Crystal, Space group, Case, Method, Surface energy [J/m²]
Cu2La4O, I4/mmm, "(1 0 0) face, 4.9 Å film", r2SCAN, 0.84